Calculated properties

| Formula | Space group | Case | Theory | Remark | Computed minimum direct energy gap [eV] |
|---|---|---|---|---|---|
| Ca4Bi2O | I4/mmm | - | HSE06 | - | 1.772 |
| Ag₂Ga₂S₃Te | C2 | -1.5% equibiaxial strain in (010) | OFR2 | - | 1.002 |
| HgZn3STe3 | R3m | - | r²SCAN | doubtful: the gap is so narrow that the bands may be crossed or inverted | 0.128 |
| Mg₄Se₃Te | Cm | under uniaxial strain of +1% in the [010] direction | r2SCANh+SOC | - | 3.068 |